Simulation summary

SrSn3Sb4 (space group Pnma, #62) by r²SCAN+rVV10 => shear modulus 22.3 GPa, Young's modulus 55.2 GPa, Poisson ratio 0.24, density 6.02 g/cm³, hydrostatic bulk modulus 33.9 GPa, universal anisotropy index 0.22